PBE+D3(BJ) predicts that monoclinic Bi₂Sb₄SeTe₈ [Cm] ((100) biaxial strain, ε = +3%) (remark: doubtful: the gap is so narrow that the bands may be crossed or inverted) has a computed E_g of 0.14 eV. PBE+U predicts that monoclinic PbFeBiO₅ [C2/m] has a V/N of 14.9 Å^3/atom.